Relaxed structures from a DFT study of interstitial B at the C core of the 90° Shockley partial in SiC (F-43m)

They can include metastable forms and reference structures, such as a clean host or a free molecule. Learned potentials proposed many of the starting structures, and made any amorphous part.

The defect in the perfect supercell (BC288Si288, charge -1), relaxed in r2SCAN:
577
Lattice="16.0065 -15.0911 0 16.0065 15.0911 0 0 0 12.3218" pbc="T T T"
C 16.005 -13.208 0
Si 17.783 -12.578 -0.001
C 12.449 -10.689 -0.001
Si 14.227 -10.06 -0.001
C 8.893 -8.174 0
Si 10.671 -7.544 0
C 10.671 -5.658 -0.001
Si 7.114 -5.029 0.001
C 7.114 -3.143 0
C 12.449 -3.143 -0.001
Si 3.554 -2.517 0.001
Si 8.892 -2.513 0
Si 14.228 -2.515 -0.001
C 3.555 -0.631 0.001
C 8.893 -0.625 0
C 14.228 -0.628 0
C 30.232 -0.633 0
Si 5.334 0 0
Si 10.671 0.004 0.001
C 5.336 1.887 -0.001
C 10.672 1.895 0.002
C 16.009 1.883 -0.001
Si 7.114 2.518 -0.001
Si 12.447 2.524 0.007
Si 17.788 2.512 -0.001
C 7.116 4.405 -0.001
C 12.448 4.43 0.015
C 17.789 4.399 0
Si 19.568 5.029 -0.001
C 19.568 6.915 0.001
Si 21.345 7.545 0.001
C 15.978 9.423 0.016
C 21.342 9.432 0.002
Si 17.776 10.06 0.01
C 17.778 11.943 0.003
Si 15.117 -12.576 1.54
C 15.117 -10.69 1.539
C 20.451 -10.691 1.538
Si 11.561 -10.06 1.54
Si 16.895 -10.062 1.538
C 11.56 -8.174 1.539
C 16.894 -8.175 1.538
C 22.229 -8.175 1.536
Si 8.005 -7.545 1.54
Si 13.338 -7.546 1.539
Si 18.672 -7.546 1.537
Si 24 -7.541 1.525
C 8.003 -5.658 1.54
C 13.338 -5.659 1.539
C 18.674 -5.66 1.536
C 23.995 -5.66 1.517
Si 9.782 -5.03 1.539
Si 15.117 -5.031 1.538
Si 20.451 -5.03 1.533
Si 25.746 -5.003 1.476
C 4.445 -3.144 1.541
C 9.782 -3.142 1.54
C 15.117 -3.144 1.538
C 20.452 -3.144 1.534
C 25.784 -3.132 1.518
Si 6.225 -2.514 1.54
Si 11.561 -2.514 1.54
Si 16.896 -2.517 1.536
Si 22.229 -2.515 1.53
Si 27.56 -2.505 1.525
C 0.881 -0.639 1.541
C 6.226 -0.626 1.54
C 11.56 -0.626 1.54
C 16.896 -0.631 1.538
C 22.231 -0.629 1.534
C 27.565 -0.626 1.536
Si 2.665 -0.005 1.54
Si 8.007 0.004 1.54
Si 13.339 -0.001 1.54
Si 18.675 -0.002 1.537
Si 24.009 0.002 1.533
Si 29.344 0.001 1.538
C 2.665 1.882 1.54
C 8.009 1.897 1.54
C 13.34 1.89 1.543
C 18.676 1.885 1.539
C 24.009 1.887 1.537
C 29.344 1.886 1.539
Si 4.445 2.513 1.539
Si 9.79 2.524 1.541
Si 15.124 2.507 1.54
Si 20.455 2.514 1.538
Si 25.788 2.516 1.538
C 9.796 4.433 1.544
C 15.125 4.393 1.541
C 20.455 4.401 1.54
C 25.788 4.402 1.539
Si 6.221 5.028 1.538
Si 16.905 5.023 1.542
Si 22.233 5.03 1.539
C 16.905 6.913 1.541
C 22.233 6.916 1.541
C 11.549 7.03 1.522
Si 18.684 7.543 1.541
C 13.226 9.403 1.522
C 18.672 9.43 1.544
Si 20.454 10.06 1.542
C 15.092 11.923 1.544
Si 16.889 12.563 1.542
Si 11.579 5.05 1.563
Si 13.474 7.439 1.565
Si 15.102 10.04 1.564
B 11.948 8.532 2.202
C 10.711 9.402 2.969
C 16.007 -13.205 3.079
Si 17.784 -12.576 3.079
C 12.449 -10.689 3.079
C 17.784 -10.69 3.079
Si 14.227 -10.061 3.079
Si 19.561 -10.061 3.079
C 8.893 -8.174 3.08
C 14.227 -8.175 3.079
C 19.562 -8.175 3.077
Si 10.671 -7.545 3.079
Si 16.005 -7.545 3.079
Si 21.337 -7.545 3.076
C 10.671 -5.659 3.08
C 16.006 -5.66 3.078
C 21.344 -5.66 3.073
Si 7.114 -5.029 3.08
Si 12.449 -5.03 3.079
Si 17.783 -5.031 3.076
Si 23.119 -5.028 3.064
C 7.114 -3.143 3.08
C 12.449 -3.143 3.079
C 17.785 -3.145 3.076
C 23.122 -3.146 3.069
C 28.458 -3.117 3.08
Si 3.556 -2.516 3.081
Si 8.893 -2.514 3.08
Si 14.227 -2.516 3.078
Si 19.561 -2.515 3.074
Si 24.896 -2.515 3.066
C 3.555 -0.631 3.08
C 8.893 -0.626 3.08
C 14.228 -0.629 3.079
C 19.564 -0.63 3.076
C 24.9 -0.631 3.073
C 30.235 -0.625 3.081
Si 0.002 0.002 3.082
Si 5.335 -0.001 3.08
Si 10.671 0 3.079
Si 16.007 -0.003 3.08
Si 21.341 0.001 3.075
Si 26.675 0.004 3.076
C 5.334 1.885 3.08
C 10.673 1.891 3.081
C 16.009 1.883 3.082
C 21.343 1.886 3.078
C 26.677 1.887 3.078
Si 7.111 2.512 3.081
Si 12.451 2.513 3.085
Si 17.787 2.512 3.08
Si 23.12 2.516 3.077
Si 28.455 2.517 3.079
C 7.11 4.398 3.079
C 12.458 4.412 3.095
C 17.789 4.399 3.083
C 23.122 4.401 3.079
Si 8.882 5.015 3.088
Si 14.254 5 3.095
Si 19.567 5.029 3.082
Si 24.899 5.032 3.079
C 8.868 6.906 3.081
C 14.283 6.877 3.107
C 19.568 6.916 3.083
Si 16.043 7.531 3.098
Si 21.346 7.546 3.081
C 15.998 9.419 3.094
C 21.342 9.432 3.081
Si 17.788 10.059 3.084
C 17.781 11.943 3.082
Si 14.238 12.59 3.086
Si 10.623 7.45 3.203
Si 12.519 10.139 3.213
Si 15.117 -12.576 4.62
C 15.117 -10.69 4.62
C 20.452 -10.69 4.619
Si 11.56 -10.061 4.619
Si 16.895 -10.061 4.62
C 11.56 -8.174 4.62
C 16.895 -8.175 4.618
C 22.226 -8.175 4.618
Si 23.995 -7.552 4.63
Si 8.005 -7.545 4.62
Si 13.338 -7.545 4.62
Si 18.673 -7.546 4.617
C 8.003 -5.659 4.621
C 13.338 -5.659 4.619
C 18.674 -5.66 4.615
C 24.036 -5.666 4.593
Si 9.782 -5.03 4.62
Si 15.116 -5.031 4.618
Si 20.452 -5.03 4.612
Si 25.818 -5.046 4.609
C 25.802 -3.164 4.594
C 4.446 -3.145 4.621
C 9.781 -3.143 4.62
C 15.116 -3.144 4.618
C 20.453 -3.145 4.613
Si 6.225 -2.516 4.621
Si 11.56 -2.516 4.619
Si 16.895 -2.517 4.617
Si 22.231 -2.515 4.61
Si 27.566 -2.502 4.629
C 0.891 -0.628 4.622
C 6.224 -0.629 4.62
C 11.56 -0.628 4.62
C 16.896 -0.631 4.619
C 22.231 -0.63 4.613
C 27.566 -0.624 4.619
Si 2.669 0 4.621
Si 8.002 -0.003 4.621
Si 13.34 -0.002 4.621
Si 18.675 -0.002 4.617
Si 24.009 -0.001 4.612
Si 29.347 0.004 4.622
C 2.667 1.886 4.62
C 8.002 1.884 4.621
C 13.341 1.885 4.623
C 18.675 1.885 4.62
C 24.01 1.885 4.616
C 29.345 1.887 4.62
Si 4.446 2.514 4.62
Si 9.781 2.508 4.624
Si 15.123 2.504 4.627
Si 20.454 2.514 4.618
Si 25.788 2.517 4.618
C 9.779 4.395 4.624
C 15.128 4.388 4.634
C 20.455 4.401 4.621
C 25.788 4.402 4.619
Si 6.222 5.028 4.621
Si 11.562 4.998 4.65
Si 16.906 5.023 4.628
Si 22.234 5.03 4.62
C 16.912 6.911 4.634
C 22.233 6.917 4.621
Si 18.686 7.543 4.628
Si 13.321 7.559 4.583
C 18.675 9.43 4.624
Si 20.455 10.06 4.622
C 15.122 11.951 4.624
Si 16.902 12.579 4.625
C 11.556 6.878 4.674
C 13.374 9.447 4.677
Si 15.146 10.067 4.65
C 21.349 -5.66 6.147
Si 23.127 -5.029 6.145
C 23.123 -3.146 6.146
Si 24.899 -2.522 6.144
C 24.901 -0.635 6.148
C 14.222 6.92 6.147
C 10.685 9.421 6.148
C 16.006 -13.204 6.16
Si 17.785 -12.575 6.161
C 12.449 -10.689 6.16
C 17.784 -10.69 6.16
Si 14.227 -10.06 6.16
Si 19.561 -10.061 6.16
C 8.893 -8.173 6.16
C 14.227 -8.174 6.159
C 19.561 -8.175 6.158
Si 10.671 -7.545 6.16
Si 16.005 -7.546 6.158
Si 21.336 -7.546 6.158
C 10.67 -5.659 6.16
C 16.006 -5.659 6.158
Si 7.114 -5.03 6.162
Si 12.448 -5.03 6.159
Si 17.783 -5.03 6.156
C 7.113 -3.144 6.161
C 12.449 -3.144 6.16
C 17.784 -3.145 6.156
C 28.456 -3.139 6.162
Si 3.559 -2.515 6.162
Si 8.892 -2.516 6.161
Si 14.227 -2.516 6.16
Si 19.561 -2.515 6.153
C 3.557 -0.629 6.161
C 8.892 -0.629 6.161
C 14.228 -0.63 6.161
C 19.563 -0.63 6.156
C 30.235 -0.627 6.161
Si 0.001 0.002 6.161
Si 5.335 -0.001 6.161
Si 10.671 -0.002 6.162
Si 16.007 -0.004 6.161
Si 21.34 0.001 6.154
Si 26.676 0.005 6.159
C 5.335 1.886 6.16
C 10.672 1.884 6.163
C 16.01 1.881 6.165
C 21.343 1.886 6.157
C 26.677 1.888 6.158
Si 7.112 2.513 6.162
Si 12.453 2.506 6.167
Si 17.787 2.512 6.162
Si 23.12 2.516 6.157
Si 28.455 2.517 6.16
C 7.112 4.4 6.161
C 12.457 4.389 6.176
C 17.79 4.398 6.165
C 23.121 4.402 6.159
Si 8.888 5.026 6.164
Si 14.231 5.032 6.166
Si 19.567 5.029 6.162
Si 24.899 5.032 6.159
C 8.887 6.914 6.162
C 19.57 6.915 6.166
Si 10.664 7.533 6.192
Si 16.005 7.542 6.164
Si 21.346 7.546 6.163
C 16.021 9.429 6.176
C 21.343 9.432 6.163
Si 12.46 10.071 6.189
Si 17.794 10.06 6.17
C 17.787 11.946 6.164
Si 14.231 12.581 6.167
Si 15.117 -12.575 7.701
C 15.117 -10.69 7.7
C 20.451 -10.69 7.7
Si 11.56 -10.059 7.7
Si 16.895 -10.061 7.699
C 11.56 -8.174 7.7
C 16.894 -8.175 7.698
C 22.227 -8.175 7.697
Si 8.005 -7.545 7.702
Si 13.338 -7.546 7.699
Si 18.671 -7.546 7.697
Si 24.003 -7.545 7.698
C 8.002 -5.659 7.702
C 13.338 -5.659 7.7
C 18.675 -5.66 7.693
C 24.008 -5.659 7.685
Si 9.781 -5.03 7.701
Si 15.117 -5.03 7.699
Si 20.453 -5.03 7.689
Si 25.783 -5.029 7.685
C 4.446 -3.144 7.703
C 9.781 -3.143 7.701
C 15.117 -3.144 7.7
C 20.452 -3.144 7.691
C 25.787 -3.144 7.686
Si 6.225 -2.515 7.702
Si 11.56 -2.516 7.701
Si 16.896 -2.517 7.697
Si 22.229 -2.515 7.688
Si 27.565 -2.508 7.699
C 0.889 -0.63 7.702
C 6.225 -0.629 7.701
C 11.56 -0.629 7.702
C 16.896 -0.631 7.7
C 22.231 -0.629 7.692
C 27.565 -0.625 7.698
Si 2.668 0 7.702
Si 8.004 0 7.702
Si 13.34 -0.004 7.703
Si 18.675 -0.002 7.698
Si 24.009 0 7.69
Si 29.344 0.001 7.701
C 2.667 1.886 7.701
C 8.003 1.887 7.701
C 13.341 1.883 7.707
C 18.677 1.884 7.7
C 24.01 1.886 7.694
C 29.345 1.887 7.7
Si 4.446 2.514 7.701
Si 9.782 2.512 7.702
Si 15.121 2.512 7.703
Si 20.455 2.514 7.699
Si 25.787 2.517 7.698
C 9.783 4.401 7.703
C 15.12 4.4 7.704
C 20.455 4.4 7.702
C 25.788 4.403 7.699
Si 6.222 5.029 7.7
Si 11.564 5.026 7.709
Si 16.899 5.027 7.704
Si 22.234 5.03 7.7
C 11.564 6.913 7.71
C 16.897 6.915 7.704
C 22.234 6.917 7.702
Si 13.344 7.54 7.696
Si 18.678 7.544 7.704
C 13.343 9.43 7.711
C 18.678 9.43 7.708
Si 15.123 10.061 7.71
Si 20.456 10.06 7.705
C 15.118 11.946 7.704
Si 16.898 12.575 7.703
C 16.006 -13.206 9.241
Si 17.784 -12.577 9.24
C 12.449 -10.689 9.24
C 17.784 -10.691 9.24
Si 14.227 -10.061 9.24
Si 19.561 -10.061 9.24
C 8.894 -8.173 9.241
C 14.227 -8.175 9.24
C 19.559 -8.175 9.237
Si 10.671 -7.545 9.241
Si 16.005 -7.546 9.239
Si 21.333 -7.545 9.235
C 10.671 -5.658 9.241
C 16.006 -5.66 9.238
C 21.336 -5.659 9.23
Si 7.114 -5.03 9.243
Si 12.449 -5.029 9.241
Si 17.783 -5.031 9.235
Si 23.109 -5.026 9.222
C 7.113 -3.144 9.242
C 12.449 -3.143 9.241
C 17.785 -3.146 9.237
C 23.116 -3.141 9.227
C 28.452 -3.142 9.236
Si 3.556 -2.515 9.243
Si 8.892 -2.515 9.242
Si 14.227 -2.515 9.241
Si 19.561 -2.515 9.234
Si 24.89 -2.506 9.223
C 3.556 -0.63 9.242
C 8.892 -0.628 9.242
C 14.228 -0.628 9.244
C 19.564 -0.631 9.236
C 24.896 -0.624 9.23
C 30.233 -0.629 9.241
Si -0.001 0.001 9.242
Si 5.335 0 9.241
Si 10.67 0 9.241
Si 16.007 -0.002 9.241
Si 21.341 0 9.234
Si 26.673 0.008 9.235
C 5.335 1.886 9.241
C 10.671 1.888 9.243
C 16.009 1.884 9.242
C 21.343 1.885 9.238
C 26.676 1.891 9.238
Si 7.112 2.515 9.24
Si 12.45 2.515 9.246
Si 17.787 2.513 9.24
Si 23.12 2.516 9.236
Si 28.455 2.518 9.241
C 7.113 4.402 9.24
C 12.451 4.402 9.25
C 17.788 4.399 9.242
C 23.122 4.401 9.239
Si 8.889 5.032 9.241
Si 14.23 5.028 9.241
Si 19.566 5.029 9.242
Si 24.9 5.032 9.24
C 8.889 6.92 9.237
C 14.23 6.914 9.241
C 19.566 6.915 9.243
Si 16.009 7.544 9.244
Si 21.345 7.545 9.242
Si 10.665 7.552 9.229
C 10.665 9.436 9.219
C 21.341 9.432 9.245
Si 12.442 10.063 9.233
Si 17.785 10.06 9.246
C 17.784 11.946 9.244
Si 14.225 12.578 9.239
C 16.007 9.43 9.25
Si 25.766 -5.012 10.739
Si 15.116 -12.577 10.781
C 15.116 -10.691 10.781
C 20.452 -10.69 10.78
Si 11.56 -10.06 10.78
Si 16.895 -10.062 10.78
C 11.56 -8.174 10.781
C 16.894 -8.175 10.779
C 22.223 -8.174 10.774
Si 8.005 -7.545 10.781
Si 13.339 -7.545 10.781
Si 18.671 -7.547 10.778
Si 23.993 -7.54 10.766
C 8.004 -5.658 10.783
C 13.339 -5.659 10.78
C 18.671 -5.66 10.775
C 23.996 -5.654 10.759
Si 9.783 -5.029 10.782
Si 15.117 -5.031 10.779
Si 20.446 -5.03 10.771
C 4.444 -3.145 10.784
C 9.782 -3.142 10.782
C 15.117 -3.144 10.78
C 20.451 -3.144 10.774
C 25.777 -3.133 10.759
Si 6.224 -2.515 10.783
Si 11.56 -2.514 10.781
Si 16.896 -2.517 10.778
Si 22.228 -2.513 10.77
Si 27.554 -2.504 10.766
C 0.887 -0.631 10.782
C 6.224 -0.628 10.782
C 11.56 -0.626 10.783
C 16.897 -0.631 10.779
C 22.23 -0.628 10.774
C 27.562 -0.622 10.775
Si 2.667 -0.002 10.781
Si 8.003 0 10.781
Si 13.339 0.002 10.785
Si 18.676 -0.003 10.778
Si 24.007 0.004 10.772
Si 29.344 0.002 10.78
C 2.667 1.885 10.781
C 8.004 1.889 10.781
C 13.338 1.894 10.789
C 18.676 1.884 10.78
C 24.009 1.889 10.777
C 29.344 1.886 10.781
Si 4.445 2.514 10.781
Si 9.783 2.518 10.782
Si 15.122 2.51 10.781
Si 20.455 2.513 10.779
Si 25.788 2.518 10.779
C 9.782 4.407 10.782
C 15.122 4.397 10.781
C 20.456 4.4 10.781
C 25.788 4.403 10.78
Si 6.223 5.031 10.779
Si 11.558 5.035 10.782
Si 16.903 5.025 10.782
Si 22.234 5.03 10.78
C 11.56 6.924 10.768
C 16.902 6.913 10.781
C 22.233 6.916 10.782
Si 13.337 7.549 10.769
Si 18.68 7.542 10.783
C 13.332 9.43 10.768
C 18.666 9.43 10.79
Si 15.111 10.059 10.783
Si 20.451 10.06 10.786
C 15.112 11.944 10.783
Si 16.894 12.575 10.782
C 17.784 -10.691 12.32
Si 19.561 -10.062 12.32
C 14.227 -8.175 12.32
C 19.56 -8.176 12.319
Si 16.005 -7.546 12.319
Si 21.335 -7.545 12.315
C 16.006 -5.66 12.319
C 21.334 -5.659 12.311
Si 12.449 -5.03 12.32
Si 17.783 -5.031 12.318
Si 23.105 -5.027 12.299
C 17.785 -3.145 12.318
C 23.117 -3.143 12.31
C 28.442 -3.131 12.308
Si 19.561 -2.515 12.315
Si 24.889 -2.502 12.299
C 19.564 -0.63 12.318
C 24.895 -0.622 12.312
Si 16.008 -0.003 12.319
Si 21.341 0 12.316
Si 26.674 0.006 12.316
C 21.343 1.886 12.319
C 26.677 1.889 12.319
Si 23.12 2.517 12.318
Si 28.455 2.517 12.32
C 23.122 4.402 12.321
Si 8.891 5.037 12.316
Si 14.24 5.014 12.32
Si 24.899 5.032 12.32
C 8.876 6.925 12.309
C 14.246 6.905 12.303
Si 16.026 7.54 12.318
Si 10.632 7.566 12.261
C 10.643 9.451 12.272
Si 12.416 10.091 12.255
Si 14.22 12.575 12.319
Si 16.003 15.089 12.321
